DFT results

the reactant complex of the gas-phase protolysis W((CH3)3CN)2(N(CH3)2)2 + HCOOH → W((CH3)3CN)2(N(CH3)2)(HCOO) + HN(CH3)2, singlet by PW6B95-D3(BJ)//ωB97X-D3(BJ) (remark: not checked against measurements) -> H_rel (298 K, separated reactants as zero) -34.3 kJ/mol
amorphous In-Ga oxide (In:Ga = 1:5), Ga atom (bonded to 5 O; 3.66 Å from the defect) at interstitial H (charge -1; as H on metal; nearest metals Ga at 1.5 Å, Ga at 3.0 Å, Ga at 3.0 Å, Ga at 3.2 Å and Ga at 3.3 Å) by r2SCAN meta-GGA (remark: such values missed their lab check; a learned potential made the glass; usually not the lowest form at this charge) -> ⁷¹Ga quadrupolar coupling constant C_Q 16.2 MHz, quadrupolar asymmetry parameter η_Q 0.21
the reaction CH3CHNCH3* → CH3CNCH3* + H* on Al/Cu-terminated η2-CuAl(001) (axes b < c < a) by rev-vdW-DF2 -> TS C···H distance (bond cleavage) 1.58 Å, ν‡ (magnitude of the imaginary frequency, fixed slab) 701 1/cm, q_ads(TS), net Bader charge -1.51 e, ΔE_ZPE‡ for the forward reaction -0.16 eV
NF3 adsorbed on W(110), with half a layer of O in threefold hollows (2×1), coverage 0.88 per nm², reacted: split into N (on W) and 3 × F (on W), 3 F-N bonds opened by rev-vdW-DF2 (remark: not checked against measurements; other products may be lower) -> adsorption energy of the reacted state relative to the gas-phase molecule (negative if exothermic) -9.88 eV